C segregated to the coincidence interface between Ru(0001) and TiN(001), one solute per 1.01 nm² of interface, lattice-matched at 16:11 surface cells with a 4.3° twist, mismatch strain of 3.1% and -0.2% taken up by TiN; r2SCAN (remark: this method missed its lab check; an idealized interface, with no sites tried inside the TiN); Rice-Wang change in the work of separation per solute atom (negative if embrittling) (solute on the TiN fracture surface) 1.57 eV; change in the work of separation per area (solute on the TiN fracture surface) 0.25 J/m²
Ti replacing Si at the (101) twin boundary in NiSi with the MnP structure, 1.01 nm² per solute atom; PBEsol (remark: not checked against measurements; the fracture surfaces are metastable); Rice-Wang change in the work of separation per solute atom (negative if embrittling) (solute at its most stable site on either fracture surface) 0.23 eV
substitutional S (for Si) at the B20-CoSi/Ru (001)/(0001) coincidence interface, one solute per 0.96 nm² of interface, lattice-matched at 5:15 surface cells with a 11.6° twist, mismatch strain of 2.5% and -1.4% taken up by Ru; RPBE (remark: the same calculation in r2SCAN missed its lab check; an idealized interface, with no sites tried inside the Ru; the interface was relaxed in a higher electronic state; the host has moments that may be an artifact; the conductor would break within itself first); Rice-Wang change in the work of separation per solute atom (negative if embrittling) (solute on the Ru fracture surface) -1.58 eV
Ti substituting for Co at the Si-terminated CoSi$_{2}$(111)/bilayer graphene coincidence interface, interfacial area of 1.10 nm² per solute, 3:7 surface-cell matching, rotated 10.9°, strains of 0.1% and 0.1% applied to the graphene; r²SCAN+rVV10 (remark: the same calculation in r2SCAN missed its lab check; an idealized interface, with no sites tried inside the graphene; a lower, rearranged form isn't counted); Rice-Wang change in the work of separation per solute atom (negative if embrittling) (solute on the CoSi2 fracture surface) -0.04 eV; change in the work of separation per area (solute on the CoSi2 fracture surface) -0.01 J/m²
Mo at the Σ3 (111)[1-10] symmetric tilt grain boundary in fcc Rh, one solute atom per 0.75 nm²; PBEsol (remark: only its sign in r2SCAN was checked against measurements); Rice-Wang change in the work of separation per solute atom (negative if embrittling) (solute at its most stable site on either fracture surface) -0.26 eV
Mo at the coincidence interface of Cu(111) with N-terminated TiN(111), one solute atom per 0.66 nm², matched at 4:3 surface cells, rotated by 30°, TiN strained by -2.4% and -2.4%; r2SCAN (remark: this method missed its lab check; an idealized interface, with no sites tried inside the TiN; the two sides sheared, so it depends on the coverage); Rice-Wang change in the work of separation per solute atom (negative if embrittling) (solute on the TiN fracture surface) -1.06 eV; change in the work of separation per area (solute on the TiN fracture surface) -0.26 J/m²
N at the coincidence boundary between Cu (111) and Mo (110), one solute per 1.11 nm² of interface, lattice-matched at 10:8 surface cells with a 5.3° twist, mismatch strain of 0.3% and -1.7% taken up by Mo; RPBE (remark: the same calculation in r2SCAN missed its lab check; an idealized interface, with no sites tried inside the Mo; the conductor would break within itself first); Rice-Wang change in the work of separation per solute atom (negative if embrittling) (solute on the Mo fracture surface) -1.12 eV
Co substituted for W at the coincidence interface of tetragonal WSi$_{2}$(110) and the Si-terminated 3C-SiC(111) surface, one solute per 0.71 nm² of interface, lattice-matched at 4:9 surface cells with a 0.2° twist, mismatch strain of -1.7% and -2.5% taken up by SiC; RPBE (remark: the same calculation in r2SCAN missed its lab check; an idealized interface, with no sites tried inside the SiC; includes a transfer of charge that parted faces wouldn't have); Rice-Wang change in the work of separation per solute atom (negative if embrittling) (solute on the SiC fracture surface) 1.50 eV
Sc-site Ru at the commensurate Al$_{3}$Sc(111)/TaN(0001) heterointerface, with TaN in the WC structure type and Ta-terminated, one solute per 0.87 nm² of interface, lattice-matched at 1:4 surface cells with a 0° twist, mismatch strain of -1.6% and -1.6% taken up by TaN; RPBE (remark: the same calculation in r2SCAN missed its lab check; an idealized interface, with no sites tried inside the TaN; the conductor would break within itself first); Rice-Wang change in the work of separation per solute atom (negative if embrittling) (solute on the TaN fracture surface) 1.52 eV
Mo substituting for Co at the coincidence interface of Si-terminated CoSi2(111) with Ta-terminated WC-type TaN(0001), one solute atom per 0.86 nm², matched at 7:12 surface cells, rotated by 10.9°, TaN strained by -2.2% and -2.2%; r2SCAN (remark: this method missed its lab check; an idealized interface, with no sites tried inside the TaN; the conductor would break within itself first); Rice-Wang change in the work of separation per solute atom (negative if embrittling) (solute on the TaN fracture surface) 1.92 eV; change in the work of separation per area (solute on the TaN fracture surface) 0.36 J/m²
Ga at the Cu(111)/β-Si$_{3}$N$_{4}$(0001) coincidence interface, one solute per 0.50 nm² of interface, lattice-matched at 9:1 surface cells with a 0° twist, mismatch strain of -0.3% and -0.3% taken up by Si$_{3}$N$_{4}$; r2SCAN (remark: this method missed its lab check; an idealized interface, with no sites tried inside the Si3N4; the fracture surfaces are metastable; may not be fully relaxed; the conductor would break within itself first); Rice-Wang change in the work of separation per solute atom (negative if embrittling) (solute on the Cu fracture surface) -0.39 eV; change in the work of separation per area (solute on the Cu fracture surface) -0.13 J/m²
W-site Ru at the commensurate tetragonal WSi$_{2}$(110)/TiN(111) heterointerface, Ti-terminated on the TiN side, one solute per 0.71 nm² of interface, lattice-matched at 4:9 surface cells with a 0.2° twist, mismatch strain of 1.2% and 0.4% taken up by TiN; RPBE (remark: the same calculation in r2SCAN missed its lab check; an idealized interface, with no sites tried inside the TiN; the conductor would break within itself first); Rice-Wang change in the work of separation per solute atom (negative if embrittling) (solute on the WSi2 fracture surface) -0.87 eV